Simulation summary

crystal & symmetry & method & free-carrier plasma energy without interband screening [eV] & lowest principal unscreened plasma frequency [eV] & ħω of the lowest plasmon [eV] & extent of the optically clear region above the plasmon energy [eV] & plasmonic FOM (−Re ε/Im ε) at 633 nm & αs (opaque sample) [%] \\
\hline
CaSc₃Se₄ & Cmmm & r2SCAN meta-GGA & 4.39 & 4.21 & 2.11 & 0.00 & 0.63 & 48 \\